Simulation summary

compound  case  functional  remark  result
amorphous In-Ga oxide (In:Ga = 3:1)  H on metal at an O vacancy holding two H (charge 0)  HSE06 on r²SCAN geometries  such values missed their lab check, which had only other elements; a learned potential made the glass  size of the quadrupole coupling C_Q of ²H (mean over 16 sites) 0.071 MHz; size of the quadrupole coupling C_Q of ²H (lowest of 16 sites) 0.033 MHz; size of the quadrupole coupling C_Q of ²H (highest of 16 sites) 0.108 MHz; scatter (1σ) of the size of the quadrupole coupling C_Q of ²H (over 16 sites) 0.021 MHz; size of the quadrupole coupling C_Q of ²H (mean over the 6 sites where it's bonded to 2 In) 0.060 MHz; size of the quadrupole coupling C_Q of ²H (mean over the 7 sites where it's bonded to 1 In and 1 Ga) 0.084 MHz
amorphous In-Zn-O with In:Zn = 5:1  hydroxyl's H at interstitial H (charge +1)  HSE06 on r²SCAN geometries  such values missed their lab check, which had only other elements; a learned potential made the glass; some sites include a lasting rearrangement of the glass  size of the quadrupole coupling C_Q of ²H (mean over 28 sites) 0.230 MHz; size of the quadrupole coupling C_Q of ²H (lowest of 28 sites) 0.138 MHz; size of the quadrupole coupling C_Q of ²H (highest of 28 sites) 0.309 MHz; scatter (1σ) of the size of the quadrupole coupling C_Q of ²H (over 28 sites) 0.048 MHz; size of the quadrupole coupling C_Q of ²H (mean over the 6 sites where its O is bonded to 2 In and 1 Zn) 0.240 MHz; size of the quadrupole coupling C_Q of ²H (mean over the 17 sites where its O is bonded to 3 In) 0.224 MHz
amorphous In-Zn-O with In:Zn = 1:3  hydroxyl's H at interstitial H (charge +1)  r²SCAN  such values missed their lab check, which had only other elements; a learned potential made the glass; some sites include a lasting rearrangement of the glass  size of the quadrupole coupling C_Q of ²H (mean over the 8 sites where its O is bonded to 1 In and 2 Zn) 0.237 MHz; size of the quadrupole coupling C_Q of ²H (mean over the 12 sites where its O is bonded to 3 Zn) 0.218 MHz
amorphous InGaZnO_x (In/Ga/Zn molar ratio 3/1/1)  H on metal at an O vacancy holding one H (charge +1)  r²SCAN  such values missed their lab check, which had only other elements; a learned potential made the glass; some sites include a lasting rearrangement of the glass  size of the quadrupole coupling C_Q of ²H (mean over the 4 sites where it's bonded to 1 In and 1 Zn) 0.046 MHz
amorphous InGaZnO_x (In/Ga/Zn molar ratio 3/1/2)  H on metal at an O vacancy holding one H (charge -1; with two electrons trapped on metals)  HSE06 on r²SCAN geometries  such values missed their lab check, which had only other elements; a learned potential made the glass; most sites may ionize in a larger cell; some sites aren't minima in HSE06; some sites include a lasting rearrangement of the glass; most sites are probably less stable than at charge +1  size of the quadrupole coupling C_Q of ²H (mean over 22 sites) 0.059 MHz; size of the quadrupole coupling C_Q of ²H (lowest of 22 sites) 0.038 MHz; size of the quadrupole coupling C_Q of ²H (highest of 22 sites) 0.088 MHz; scatter (1σ) of the size of the quadrupole coupling C_Q of ²H (over 22 sites) 0.015 MHz; size of the quadrupole coupling C_Q of ²H (mean over the 5 sites where it's bonded to 2 In) 0.055 MHz; size of the quadrupole coupling C_Q of ²H (mean over the 6 sites where it's bonded to 1 In and 1 Zn) 0.062 MHz
amorphous In-Ga oxide (In:Ga = 2:1)  H on metal at an O vacancy holding two H (charge 0)  r²SCAN  such values missed their lab check, which had only other elements; a learned potential made the glass; some sites aren't minima in HSE06; some sites include a lasting rearrangement of the glass  size of the quadrupole coupling C_Q of ²H (mean over 16 sites) 0.059 MHz; size of the quadrupole coupling C_Q of ²H (lowest of 16 sites) 0.030 MHz; size of the quadrupole coupling C_Q of ²H (highest of 16 sites) 0.089 MHz; scatter (1σ) of the size of the quadrupole coupling C_Q of ²H (over 16 sites) 0.019 MHz; size of the quadrupole coupling C_Q of ²H (mean over the 5 sites where it's bonded to 2 In) 0.042 MHz; size of the quadrupole coupling C_Q of ²H (mean over the 8 sites where it's bonded to 1 In and 1 Ga) 0.070 MHz
amorphous InGaZnO_x (In/Ga/Zn molar ratio 1/2/1)  H on metal at an O vacancy holding two H (charge 0)  HSE06 on r²SCAN geometries  such values missed their lab check, which had only other elements; a learned potential made the glass; some sites include a lasting rearrangement of the glass  size of the quadrupole coupling C_Q of ²H (mean over the 3 sites where it's bonded to 1 In and 1 Zn) 0.070 MHz
amorphous InGaZnO_x (In/Ga/Zn molar ratio 2/3/1)  hydroxyl's H at interstitial H (charge +1)  LAK on r²SCAN geometries  such values missed their lab check, which had only other elements; a learned potential made the glass; some sites aren't minima in HSE06; some sites include a lasting rearrangement of the glass  size of the quadrupole coupling C_Q of ²H (mean over the 6 sites where its O is bonded to 3 In) 0.236 MHz; size of the quadrupole coupling C_Q of ²H (mean over the 9 sites where its O is bonded to 1 In and 1 Ga) 0.232 MHz; size of the quadrupole coupling C_Q of ²H (mean over the 3 sites where its O is bonded to 1 In and 2 Ga) 0.216 MHz; size of the quadrupole coupling C_Q of ²H (mean over the 4 sites where its O is bonded to 1 In, 1 Ga and 1 Zn) 0.237 MHz